Computed values

crystal	space group	method	remark	energy relative to the composition-weighted average of BaW2O6 and BaMo2O6 in their C2/m forms [meV per atom]
BaMoO6W	P312, #149	r²SCAN+rVV10	doubtful: it includes the strain energy of another functional's geometry	31.70